Simulation summary

F⁻ + RhCl₂⁺ ion-pair channel of gas-phase RhFCl₂ under electron impact | PBE0-D3(BJ)//ωB97X-D3(BJ) (remark: not checked against measurements; a ground state's spin is unsure) | thermochemical threshold at 0 K 9.63 eV
gaseous 1-C4H8, name: 1-butene | binary-encounter-Bethe (BEB) theory on Hartree-Fock orbitals with an ωB97M-V threshold (remark: not checked against measurements) | total EI cross section (70 eV) 10.2 Å² | total EI cross section (100 eV) 9.94 Å² | total EI cross section (200 eV) 7.86 Å² | total EI cross section (500 eV) 4.59 Å² | total EI cross section (1000 eV) 2.78 Å²
free-standing (111) slab of polar orthorhombic (Pca21) HfO₂ with 2 cation layers, spontaneous polarization along c, positive termination takes up 1 OH⁻ and negative termination 1 H⁺, both per 45 Å² | r²SCAN+rVV10 (remark: not checked against measurements) | mean bond distance to the cation for 1-coordinate OH on the positively polarised face 1.97 Å | average Bader charge of OH coordinated to 1 cation on the positively polarized surface -0.64 e
the gas-phase ion-pair formation e⁻ + BCl2(OH2) → BCl(OH2)⁺ + Cl⁻ + e⁻ | B2GP-PLYP-D3(BJ)//ωB97X-D3(BJ) (remark: not checked against measurements) | thermochemical threshold at 0 K 7.39 eV
ZrMoSi in Pnma, r2SCAN structure, axes b < a < c | LAK | Sharvin conductance per unit area through the (001) plane 0.339 ×10¹⁵ S/m² | Sharvin conductance per unit area through the (100) plane 0.376 ×10¹⁵ S/m² | Sharvin conductance per unit area through the (010) plane 0.289 ×10¹⁵ S/m² | Sharvin conductance per unit area through the (110) plane 0.302 ×10¹⁵ S/m² | Sharvin conductance per unit area through the (101) plane 0.358 ×10¹⁵ S/m² | Sharvin conductance per unit area through the (011) plane 0.290 ×10¹⁵ S/m²
clean (0001) surface of ruthenium, bis(cyclopentadienyl)ruthenium adsorbed on a full inhibitor layer of acetic acid (bound by AcOH → C2H3O2* + ½ H2; 7.6 per nm²), less one molecule per cell,, supercell area of 1.57 nm² | transition-state theory on optB88-vdW//r²SCAN+rVV10 (remark: not checked against measurements; with estimated vibrations) | Arrhenius activation energy for molecular desorption (250 °C) 0.49 eV | log10 k_des (k_des in s⁻¹) for desorption of the intact molecule at 150 °C 10.5 | log10 k_des (k_des in s⁻¹) for desorption of the intact molecule at 250 °C 11.6 | log10 k_des (k_des in s⁻¹) for desorption of the intact molecule at 350 °C 12.3
homogeneous gas reaction ZrCl₄ + SiCl₂ → Zr(SiCl₃)Cl₃ (bond insertion) | collision-limit rate theory on PBE0-D3(BJ)//ωB97X-D3(BJ) (remark: the same calculation in ωB97M-V missed its lab check on rates; no saddle was found, and the real rate may be far lower; may be far slower at low pressure; the bond is only partly broken in the product) | log10 k_∞ at 100 °C (upper limit, k_∞ in cm³ molecule⁻¹ s⁻¹) -9.6 | log10 k_∞ at 200 °C (upper limit, k_∞ in cm³ molecule⁻¹ s⁻¹) -9.5 | log10 k_∞ at 300 °C (upper limit, k_∞ in cm³ molecule⁻¹ s⁻¹) -9.7 | log10 k_∞ at 400 °C (upper limit, k_∞ in cm³ molecule⁻¹ s⁻¹) -10.0
wurtzite ZnO in P63mc, Mg on Zn's site next to interstitial H, charge +1, Cs symmetry, local vibrational mode: the 2nd highest of 7 found about its light atoms, a bend or wag of H across its bond to O | HSE06 at r²SCAN's lattice | mode frequency (harmonic) 679 cm^-1
gaseous NbBr4, name: niobium tetrabromide | B2GP-PLYP-D3(BJ)//ωB97X-D3(BJ) (remark: not checked against measurements) | IE_v 7.31 eV | adiabatic ionization potential 7.23 eV | E(neutral) − E(anion) with both at the neutral equilibrium geometry 2.24 eV | AEA 2.61 eV | anion vertical electron detachment energy (VEDE) 2.85 eV
InMe3 adsorbed on TiN(111), with a full layer of O in the places of the next N, 1.08 intact molecules per nm² | r²SCAN+rVV10 (remark: an idealized termination; at best metastable, as a reacted form is lower in r2SCAN+rVV10) | shortest adsorbate–surface In–O distance 2.59 Å | maximum change in In–C bond length upon adsorption 0.011 Å
ZnInGaO4 in R3m, Y on In's site, ordered model, neutral, 1e20 defects/cm³ | PBEsol (partly with r²SCAN force constants) + T-matrix and Boltzmann transport (remark: the same calculation in r2SCAN missed its lab check; the real, disordered material conducts heat much less well) | mode-averaged phonon scattering rate at 0.5 THz due solely to defect-induced mass disorder 0.00084 ns⁻¹ | mode-averaged phonon scattering rate at 1 THz due solely to defect-induced mass disorder 0.013 ns⁻¹ | mode-averaged phonon scattering rate at 1.5 THz due solely to defect-induced mass disorder 0.077 ns⁻¹ | mode-averaged phonon scattering rate at 2 THz due solely to defect-induced mass disorder 0.21 ns⁻¹ | mode-averaged phonon scattering rate at 3 THz due solely to defect-induced mass disorder 8.9 ns⁻¹ | mode-averaged phonon scattering rate at 4 THz due solely to defect-induced mass disorder 5.7 ns⁻¹
hydroxylated m-ZrO₂(-111) with 4.5 bridging OH/nm², reaction C4H9S* → C4H8 + S* + H* at a full inhibitor layer of butanethiol (bound by BuSH + OH* → C4H9S* + H2O; 3.0 per nm²), supercell area of 1.33 nm² | transition-state theory on HSE06-D3(BJ)//r²SCAN+rVV10 (remark: r2SCAN+rVV10 missed its lab check on layers' densities and losses; with estimated vibrations) | 250 °C rate constant in the forward direction, as log10(k/s⁻¹) -8.7
amorphous Si₃N₄ with 4.3 NH₂ and 4.3 NH per 100 Å² of surface, reaction N-H* + MoO2Cl2 → N-MoO2Cl* + HCl at a full inhibitor layer of HCOOH (bound by HCOOH + NH2* → CHO2* + NH3; 4.3 per nm²), less one molecule per cell,, cell footprint 1.16 nm², gas pressure set to 10 Pa | transition-state theory on optB88-vdW//r²SCAN+rVV10 (remark: not checked against measurements; its edge-sharing tetrahedra may be unusually reactive; one patch of a glass that a learned potential made; the slab has a lower form; with estimated vibrations) | log10 of the net turnover frequency in s⁻¹ at 250 °C, neglecting competing reactions -0.1 | log10 of the net turnover frequency in s⁻¹ at 400 °C, neglecting competing reactions -0.1 | log10 of the net turnover frequency in s⁻¹ at 550 °C, neglecting competing reactions 0.0
two-atom system of uncharged Mg and Pb in free space, lowest of the calculated electronic states | scalar-relativistic r²SCAN | excitation energy from the lowest to the next electron configuration found at 0.8 Å 0.56 eV | excitation energy from the lowest to the next electron configuration found at 0.9 Å 0.07 eV | excitation energy from the lowest to the next electron configuration found at 1 Å 0.59 eV | excitation energy from the lowest to the next electron configuration found at 1.1 Å 0.30 eV | excitation energy from the lowest to the next electron configuration found at 1.2 Å 0.06 eV | excitation energy from the lowest to the next electron configuration found at 1.3 Å 0.12 eV
AgBiO₃ in R-3, at the r2SCAN equilibrium geometry | LAK (remark: its Fermi surface is small, so slight doping could change this greatly) | mean Fermi velocity v_F 2.58 ×10⁵ m/s
rutile TiO₂/SnO₂ (110) superlattice, 1/3 cation-layer stacking, stress-free | PBEsol (remark: not checked against measurements) | E − [0.25 E(rutile TiO₂) + 0.75 E(rutile SnO₂)] 61.4 meV per formula unit
fluorinated α-Al2O3(0001), with 15.3 F per nm², reaction Al(acac)* + F* + Hacac(g) → Al(acac)2* + HF(g) at a top Al atom (originally bonded to 3 O and 3 F), 1.37 nm² cell | HSE06-D3(BJ)//r²SCAN+rVV10 (remark: not checked against measurements; a state may be metastable) | reaction energy ΔE for taking up the ligand -0.04 eV
polar Pca2₁ phase of Hf₀.₅Zr₀.₅O₂ with 6.25 cat.% Si, stress-free, Hf₁₅Zr₁₅Si₂O₆₄ SQS supercell, one configuration | r²SCAN+rVV10 (remark: not checked against measurements) | average ion-clamped dielectric constant ε_∞ 4.77
Mo(110)-(2×1) with 0.5 ML of O in threefold hollow sites, N atom (in C2H6N; bonded to 2 C, and to 2 Mo of the surface) of reacted HfCp(NMe2)3 (split into C9H17HfN2 (on Mo and O) and C2H6N (on Mo)), coverage = 0.89/nm2 | PBEsol ΔSCF on r²SCAN+rVV10 geometries (remark: its lab check passed, but had no case like this; other products may be lower) | N 1s core-electron binding energy (CEBE) from E_F on a scale anchored to one measured line 398.57 eV
SiN:H (Si-rich, amorphous, H content 13 at.%, model Si₅₂N₅₆H₁₆), reaction Si-N + HF → Si-F + H-N of one molecule with one Si-N bond, one representative 1.71 Å bond, attacked Si coordinated by 1 H and 3 N, leaving N by 3 Si at 115° and 118° to that bond | r²SCAN+rVV10 (remark: the glass is a bond-switching model) | ZPE correction to the energy of the reactant complex (relative to the isolated molecule and pristine glass) 0.07 eV
reaction (Cp)* → cyclo[CCHCHCHCH]* + H* on Ru/Si-terminated CsCl-type RuSi(110) | optB88-vdW//rev-vdW-DF2 (remark: the same calculation in rev-vdW-DF2 missed its lab check; the barrier may be too low, as DFT didn't follow the whole path) | forward activation barrier from the adsorbed reactant 1.15 eV
N on O's site in amorphous In-Ga oxide (In:Ga = 1:2), at an O site originally bonded to Ga at 1.79 Å, Ga at 1.83 Å | HSE06 (remark: a learned potential made the glass; not checked against measurements, and a related check on crystals missed; one site in one model) | (-1/+1) level relative to the valence band maximum 2.13 eV
rearranged hydroxyl-terminated (OH) hexagonal La₂O₃(0001) slab in which Cl atoms replace 7.5 OH groups per nm², cell area 1.20 nm² | RPBE//r²SCAN+rVV10 (remark: a rebuilt layer, which a real surface needn't reach) | vacuum level offset between the modified and unmodified surfaces (modified minus unmodified), referenced to the bulk-like region of the slab 3.02 eV
reaction NiCl₂(g) + Si₂H₆(g) → Ni(SiH₃)Cl(g) + SiH₃Cl(g) | transition-state theory with Eckart tunneling on CCSD(T)//ωB97X-D3(BJ) (ωB97X-V for some structures) (remark: not checked against measurements; a large T1 diagnostic; its basis overbinds saddles with such heavy atoms, so the barrier is probably too low) | common logarithm of the high-pressure limiting rate coefficient in cm³ molecule⁻¹ s⁻¹ at 100 °C -20.4 | common logarithm of the high-pressure limiting rate coefficient in cm³ molecule⁻¹ s⁻¹ at 200 °C -18.9 | common logarithm of the high-pressure limiting rate coefficient in cm³ molecule⁻¹ s⁻¹ at 300 °C -17.9 | common logarithm of the high-pressure limiting rate coefficient in cm³ molecule⁻¹ s⁻¹ at 400 °C -17.1
clean (0001) surface of ruthenium versus AlN(0001) with 3/4 ML of NH₂ and 1/4 ML of NH₃ bound atop the surface Al atoms, initial uptake of tricarbonyl(trimethylenemethane)ruthenium after the inhibitor (dimethylamino)trimethylsilane (100 Pa; a layer with a one-molecule gap in each cell wherever it stays), precursor gas at 10 Pa | transition-state theory on optB88-vdW//r²SCAN+rVV10 (no better than guessing on published processes) (remark: r2SCAN+rVV10 missed its lab check on sticking probabilities; first steps on ideal surfaces, not a film's selectivity; this approach missed its lab check on selectivity; uptake on AlN may be too low; uptake on Ru(0001) may be too high) | log10 uptake rate on Ru(0001) minus log10 uptake rate on AlN at 150 °C 16.9 | log10 uptake rate on Ru(0001) minus log10 uptake rate on AlN at 250 °C 14.4 | log10 uptake rate on Ru(0001) minus log10 uptake rate on AlN at 350 °C 12.6
the stacking fault on (0 0 1) with displacement vector 1/4[1 1 0] in C54 TiSi2, with a the shortest axis and c the longest | RPBE (remark: not checked against measurements) | stacking fault energy 0.165 J/m²
Si(111), with one F on each top Si atom, etch step (*Si)3SiF + HCl(g) → (*Si)2SiClF + *SiH (HCl breaking the Si-Si back bond), 1.15 nm² cell | HSE06-D3(BJ)//r²SCAN+rVV10 with a CCSD(T) cluster correction (remark: not checked against measurements) | pre-reaction adsorption energy (negative = favorable) -0.10 eV | reaction energy from separated reactants to product -0.03 eV
ScAl₇N₈ in Cm, Y incorporated on the Sc sublattice (Y_Sc), ordered phase of the alloy | DD-RSH-CAM | most positive stable charge state 2 e | lowest stable charge state 0.00 e
Ge, vacancy-H pair (V_Ge–Hᵢ), at the measured lattice, charge -3, atom: Ge with 4 Ge at 2.49 to 3.18 Å, 2.0 Å from the defect | r2SCAN | ground-state Bader charge of Ge 0.08 e | defect-induced change in the Bader charge on germanium 0.08 e
methylated amorphous SiO₂ with 2.8 × 10¹⁴ Si-CH₃/cm² and 1.4 × 10¹⁴ OH/cm² (SiOCH model), reaction O-H* + SiMe3Cl → O-SiMe3* + HCl (SiMe3Cl = chlorotrimethylsilane), supercell area of 1.45 nm² | r²SCAN+rVV10 (remark: one patch of a glass that a learned potential made; the slab may have a lower form) | r(Si–O) for the bond formed, product structure 1.66 Å
Cu_5 cluster on the clean α-MoO₃(010) surface, most stable configuration found, no reaction with the surface | rev-vdW-DF2 (remark: the same calculation in r2SCAN+rVV10 missed its lab check; may include a change of the surface itself) | E_b = [n E_adatom/slab − E_cluster/slab − (n − 1) E_slab]/n -0.08 eV | E_detach (one atom to an isolated adatom) -0.70 eV | per-atom energy with the bulk metal as zero 0.97 eV | E_b/n relative to isolated gas-phase atoms (positive = bound) 2.63 eV | binding energy relative to separate adsorbed clusters of 3 and 2 atoms (positive if bound) -0.24 eV
the reaction Al(acac)(CH3)* → Al(CH3)* + acac* on Al/Co-terminated CoAl(110), acac: acetylacetonate | rev-vdW-DF2 (remark: the saddle has no imaginary mode on a rigid slab; DFT didn't follow the whole path) | breaking Al-O bond distance at the TS 2.35 Å | net Bader charge of the adsorbate at the transition state -1.05 e | zero-point energy contribution to the forward activation barrier -0.04 eV